First-principles data

[DFT (LDA)] PtV (Pm-3m) (remark: doubtful: it includes the strain energy of another functional's geometry): energy relative to the Pmma phase = 460.3 meV per atom